[DFT-PBEsol] manganese metal (I-43m), substitutional zinc dopant (site 3 of 4), 1 in 29 (remark: doubtful): lattice parameter along the a axis = 8.514 Å
[DFT-r2SCAN] BaIrGa2 (P6_3/mmc), substitutional zinc on the gallium site, 1 in 16: lattice parameter along the a axis = 4.312 Å, lattice parameter c = 11.77 Å, avg. dopant–NN distance (6 neighbors) = 2.627 Å, relative change in mean atomic volume = -0.069 %
[DFT-HSE06] Ga2Te5 (I4/m), Ge substituting for Te (4-fold site), 1 in 20: lattice parameter along the a axis = 8.091 Å, lattice parameter c = 6.894 Å, avg. dopant–NN distance (4 neighbors) = 2.979 Å, relative change in mean atomic volume = -1.156 %
[DFT-r2SCAN] manganese(II) nitride (P4/mmm), substitutional carbon on the nitrogen site, 1 in 16: lattice parameter along the a axis = 2.953 Å, lattice parameter c = 12.09 Å, avg. dopant–NN distance (6 neighbors) = 2.056 Å, relative change in mean atomic volume = -0.348 %
[DFT-PBEsol] WB, (100) film, about 10 Å thick: lattice parameter along the a axis = 3.087 Å, b = 8.440 Å, average nearest-neighbor distance ⟨dNN⟩ = 2.062 Å, height difference Δz between the highest and lowest atoms = 7.866 Å
[DFT-PBEsol] TbRh3B2 (P6/mmm), substitutional chlorine on the boron site, 1 in 12: lattice parameter along the a axis = 5.364 Å, lattice parameter c = 3.179 Å, avg. dopant–NN distance (6 neighbors) = 2.489 Å, relative change in mean atomic volume = 2.905 %
[rVV10] plutonium tribromide (Cmcm), substitutional cadmium on the plutonium site, 1 in 6: lattice parameter along the a axis = 4.030 Å, b = 12.72 Å, lattice parameter c = 9.238 Å, avg. dopant–NN distance (8 neighbors) = 3.017 Å, relative change in mean atomic volume = -1.356 %
[DFT-PBEsol] HfRhNi4 (F-43m), substitutional gold on the rhodium site, 1 in 4: lattice parameter along the a axis = 6.668 Å, avg. dopant–NN distance (16 neighbors) = 2.817 Å, relative change in mean atomic volume = 0.901 %
[DFT-r2SCAN] Ta4Ru3Al (P4/mmm): lattice parameter along the a axis = 3.013 Å, lattice parameter c = 14.20 Å, crystal density = 13.58 g/cm³, average nearest-neighbor distance ⟨dNN⟩ = 2.732 Å, shortest nearest-neighbor distance = 2.641 Å
[DFT-r2SCAN] Zr3Ni4Bi2Sb2 (Fmm2): lattice parameter along the a axis = 8.655 Å, b = 8.655 Å, lattice parameter c = 12.21 Å
[DFT-r2SCAN] A15 Cr3Ir, substitutional cobalt on the iridium site, 25% Co: lattice parameter along the a axis = 4.574 Å, avg. dopant–NN distance (12 neighbors) = 2.480 Å, relative change in mean atomic volume = -2.405 %
[DFT-r2SCAN] stannite Cu2CdSiTe4 (I-42m): lattice parameter along the a axis = 6.147 Å, lattice parameter c = 11.86 Å; vs experiment: a = 6.12, c = 11.79 Å (tetragonal)
[DFT-PBEsol] Sr2Ag5Al3 (C222), Cd substituting for Ag (site 4 of 4), 1 in 15: lattice parameter along the a axis = 6.197 Å, b = 6.255 Å, lattice parameter c = 11.36 Å, avg. dopant–NN distance (5 neighbors) = 2.751 Å, relative change in mean atomic volume = 1.124 %
[r²SCAN+D3(BJ)] ZrSn4S2Se8 (P1): lattice parameter along the a axis = 3.782 Å, b = 7.301 Å, lattice parameter c = 14.50 Å
[DFT-r2SCAN] zinc-blende indium(III) nitride, substitutional sodium on the indium site, 1 in 16: lattice parameter along the a axis = 5.015 Å, avg. dopant–NN distance (4 neighbors) = 2.356 Å, relative change in mean atomic volume = 0.938 %
[DFT-r2SCAN] epsilon-cobalt monosilicide, substitutional titanium on the cobalt site, 1 in 16: lattice parameter along the a axis = 4.428 Å, avg. dopant–NN distance (13 neighbors) = 2.590 Å, relative change in mean atomic volume = 3.095 %